Calculated properties

Formula & Symmetry & Method & Result \\
\hline
La4Y3ScS8 & R-3m & DFT-r2SCAN & electrons per atom (filled shells, La 5d) 2.2; electrons per atom (filled shells, La 4f) 0.2; band centre from the Fermi level (filled shells, La 4f) -2.42 eV; electrons per atom (filled shells, Y 4d) 2.0; electrons per atom (filled shells, Sc 3d) 1.8; band centre from the Fermi level (filled shells, Sc 3d) -3.30 eV \\
Pd5InS & P4/mmm & DFT-r2SCAN & electrons per atom (filled shells, S 3p) 4.4; band centre from the Fermi level (filled shells, S 3p) -6.03 eV \\
LiBi(CO3)2 & R-3 & DFT-r2SCAN & electrons per atom (filled shells, O 2p) 4.8; band centre from the valence band top (filled shells, O 2p) -3.51 eV \\
U$_2$CeTl$_3$Se$_6$ & No. 12 & r2SCAN+rVV10 & electrons per atom (filled shells, U 6d) 2.0; electrons per atom (filled shells, U 5f) 3.1; band centre from the valence band top (filled shells, U 5f) -0.37 eV; electrons per atom (filled shells, Se 4p) 4.5; band centre from the valence band top (filled shells, Se 4p) -3.34 eV \\
LaY2Mg3Ir2Pt & Amm2 & DFT-r2SCAN & electrons per atom (filled shells, Ir 5d) 8.3; band centre from the Fermi level (filled shells, Ir 5d) -2.42 eV; electrons per atom (filled shells, Pt 5d) 9.3; band centre from the Fermi level (filled shells, Pt 5d) -3.56 eV \\
Co$_{12}$Li$_2$P$_7$ & No. 174 & DFT-r2SCAN & electrons per atom (filled shells, Co 3d) 8.0; band centre from the Fermi level (filled shells, Co 3d) -2.20 eV; electrons per atom (filled shells, P 3p) 3.8; band centre from the Fermi level (filled shells, P 3p) -5.41 eV \\
GaAuGe & No. 186 & DFT-r2SCAN & electrons per atom (filled shells, Ge 4s) 1.4; band centre from the Fermi level (filled shells, Ge 4s) -9.17 eV; electrons per atom (filled shells, Ge 4p) 2.8; band centre from the Fermi level (filled shells, Ge 4p) -4.07 eV \\
Mn$_2$TaTi & No. 225 & DFT-r2SCAN & electrons per atom (filled shells, Ti 3d) 2.9; band centre from the Fermi level (filled shells, Ti 3d) -1.81 eV; electrons per atom (filled shells, Ta 5d) 4.1; band centre from the Fermi level (filled shells, Ta 5d) -2.37 eV; electrons per atom (filled shells, Mn 3d) 6.0; band centre from the Fermi level (filled shells, Mn 3d) -1.53 eV \\
AmAl$_2$Cl$_8$ & No. 13 & r2SCAN+rVV10 & electrons per atom (filled shells, Cl 3p) 5.4; band centre from the valence band top (filled shells, Cl 3p) -5.33 eV \\
SnPdRhMg & No. 216 & DFT-r2SCAN & electrons per atom (filled shells, Rh 4d) 8.7; band centre from the Fermi level (filled shells, Rh 4d) -2.47 eV; electrons per atom (filled shells, Pd 4d) 9.5; band centre from the Fermi level (filled shells, Pd 4d) -3.67 eV; electrons per atom (filled shells, Sn 5s) 1.4; band centre from the Fermi level (filled shells, Sn 5s) -8.67 eV \\
C$_6$H$_4$N$_2$S$_2$ & No. 14 & r2SCAN+rVV10 & electrons per atom (filled shells, C 2p) 2.7; band centre from the valence band top (filled shells, C 2p) -5.20 eV; electrons per atom (filled shells, H 1s) 0.7; band centre from the valence band top (filled shells, H 1s) -6.66 eV; electrons per atom (filled shells, N 2p) 3.5; band centre from the valence band top (filled shells, N 2p) -3.69 eV \\
C3H6AuIN2S & P21/c & r2SCAN+rVV10 & electrons per atom (filled shells, Au 5d) 9.6; band centre from the valence band top (filled shells, Au 5d) -2.98 eV; electrons per atom (filled shells, C 2p) 2.6; band centre from the valence band top (filled shells, C 2p) -6.25 eV; electrons per atom (filled shells, N 2p) 3.7; band centre from the valence band top (filled shells, N 2p) -6.52 eV \\
YNi3Al2 & P6/mmm & DFT-r2SCAN & electrons per atom (filled shells, Y 4d) 2.2; band centre from the Fermi level (filled shells, Y 4d) -2.54 eV; electrons per atom (filled shells, Ni 3d) 8.9; band centre from the Fermi level (filled shells, Ni 3d) -2.17 eV; electrons per atom (filled shells, Al 3p) 2.4; band centre from the Fermi level (filled shells, Al 3p) -3.51 eV \\
N$_2$H$_8$ReF$_6$ & No. 164 & r2SCAN+rVV10 & electrons per atom (filled shells, N 2p) 4.2; band centre from the valence band top (filled shells, N 2p) -8.91 eV; electrons per atom (filled shells, H 1s) 0.4; band centre from the valence band top (filled shells, H 1s) -8.97 eV; electrons per atom (filled shells, Re 5d) 4.4; band centre from the valence band top (filled shells, Re 5d) -3.43 eV \\
YHf2Ga9 & P4/mmm & DFT-r2SCAN & electrons per atom (filled shells, Ga 4p) 2.0; band centre from the Fermi level (filled shells, Ga 4p) -4.07 eV \\
C$_{12}$H$_{14}$N$_4$O$_4$ & No. 2 & r2SCAN+rVV10 & electrons per atom (filled shells, N 2p) 2.6; band centre from the valence band top (filled shells, N 2p) -6.32 eV \\
Sr2Zn2In3 & Cmcm & DFT-r2SCAN & electrons per atom (filled shells, Zn 3d) 10; band centre from the Fermi level (filled shells, Zn 3d) -7.28 eV; electrons per atom (filled shells, In 5s) 1.4; band centre from the Fermi level (filled shells, In 5s) -5.47 eV; electrons per atom (filled shells, In 5p) 3.0; band centre from the Fermi level (filled shells, In 5p) -1.79 eV \\
Sn$_2$IrSc$_6$ & No. 189 & DFT-r2SCAN & electrons per atom (filled shells, Sc 3d) 1.8; band centre from the Fermi level (filled shells, Sc 3d) -1.62 eV; electrons per atom (filled shells, Ir 5d) 8.1; band centre from the Fermi level (filled shells, Ir 5d) -3.02 eV; electrons per atom (filled shells, Sn 5s) 1.4; band centre from the Fermi level (filled shells, Sn 5s) -7.68 eV \\
Ir$_4$La$_2$SbAs$_3$ & No. 115 & DFT-r2SCAN & electrons per atom (filled shells, As 4p) 3.4; band centre from the Fermi level (filled shells, As 4p) -4.86 eV \\
Rh$_4$La$_2$Sb$_3$As & No. 115 & DFT-r2SCAN & electrons per atom (filled shells, Sb 5s) 1.5; band centre from the Fermi level (filled shells, Sb 5s) -10.23 eV; electrons per atom (filled shells, Sb 5p) 3.3; band centre from the Fermi level (filled shells, Sb 5p) -3.79 eV; electrons per atom (filled shells, As 4s) 1.6; band centre from the Fermi level (filled shells, As 4s) -11.69 eV \\
K2Sr3I8 & C2/m & r2SCAN+rVV10 & electrons per atom (filled shells, K 3p) 6.0; band centre from the valence band top (filled shells, K 3p) -12.53 eV; electrons per atom (filled shells, I 5p) 5.7; band centre from the valence band top (filled shells, I 5p) -0.89 eV \\
C8H12N2O8Zn & P21/c & r2SCAN+rVV10 & electrons per atom (filled shells, N 2p) 3.2; band centre from the valence band top (filled shells, N 2p) -5.22 eV; electrons per atom (filled shells, H 1s) 0.4; band centre from the valence band top (filled shells, H 1s) -7.50 eV; electrons per atom (filled shells, Zn 3d) 10; band centre from the valence band top (filled shells, Zn 3d) -4.95 eV \\
Ir$_4$BaGe$_6$ & No. 121 & DFT-r2SCAN & electrons per atom (filled shells, Ge 4p) 2.7; band centre from the Fermi level (filled shells, Ge 4p) -3.92 eV \\
Y$_8$SiSe$_4$S$_3$ & No. 166 & DFT-r2SCAN & electrons per atom (filled shells, Y 4d) 2.1; electrons per atom (filled shells, Si 3p) 3.2; band centre from the Fermi level (filled shells, Si 3p) -2.32 eV; electrons per atom (filled shells, Se 4p) 4.7; band centre from the Fermi level (filled shells, Se 4p) -4.89 eV; electrons per atom (filled shells, S 3p) 4.6 \\
LiBS$_3$ & No. 62 & DFT-r2SCAN & electrons per atom (filled shells, B 2p) 2.3; electrons per atom (filled shells, S 3p) 4.4; band centre from the valence band top (filled shells, S 3p) -3.53 eV \\
GaTa$_2$Hf & No. 63 & DFT-r2SCAN & electrons per atom (filled shells, Hf 5d) 2.9; band centre from the Fermi level (filled shells, Hf 5d) -1.71 eV; electrons per atom (filled shells, Ta 5d) 4.0; band centre from the Fermi level (filled shells, Ta 5d) -1.95 eV; electrons per atom (filled shells, Ga 4s) 1.1; band centre from the Fermi level (filled shells, Ga 4s) -6.82 eV \\
AmSiF$_7$ & No. 4 & DFT-r2SCAN & electrons per atom (filled shells, Am 6d) 0.9; band centre from the valence band top (filled shells, Am 6d) -5.69 eV; electrons per atom (filled shells, Am 5f) 6.1; band centre from the valence band top (filled shells, Am 5f) -0.45 eV; electrons per atom (filled shells, Si 3p) 0.6; band centre from the valence band top (filled shells, Si 3p) -7.53 eV \\
Co$_2$TaB$_3$ & No. 62 & DFT-r2SCAN & electrons per atom (filled shells, Ta 5d) 3.9; band centre from the Fermi level (filled shells, Ta 5d) -4.25 eV; electrons per atom (filled shells, Co 3d) 7.8; band centre from the Fermi level (filled shells, Co 3d) -2.50 eV; electrons per atom (filled shells, B 2p) 2.6; band centre from the Fermi level (filled shells, B 2p) -5.39 eV \\
La9Ni5O19 & Fmm2 & r2SCAN+U & electrons per atom (filled shells, O 2p) 4.9; band centre from the valence band top (filled shells, O 2p) -2.67 eV \\
C$_{10}$H$_{11}$Br$_3$N$_4$NiO & No. 2 & r2SCAN+rVV10 & electrons per atom (filled shells, Ni 3d) 8.3; band centre from the valence band top (filled shells, Ni 3d) -1.71 eV; electrons per atom (filled shells, C 2p) 2.6; band centre from the valence band top (filled shells, C 2p) -5.83 eV; electrons per atom (filled shells, O 2p) 5.0; band centre from the valence band top (filled shells, O 2p) -5.35 eV \\
La$_4$SbP$_2$ & No. 63 & r2SCAN+rVV10 & electrons per atom (filled shells, La 5d) 2.1; electrons per atom (filled shells, La 4f) 0.1; band centre from the Fermi level (filled shells, La 4f) -2.03 eV; electrons per atom (filled shells, Sb 5s) 1.5; band centre from the Fermi level (filled shells, Sb 5s) -9.15 eV; electrons per atom (filled shells, Sb 5p) 3.8 \\
BaY2In3 & P4/mmm & DFT-r2SCAN & electrons per atom (filled shells, In 5p) 2.4; band centre from the Fermi level (filled shells, In 5p) -1.83 eV \\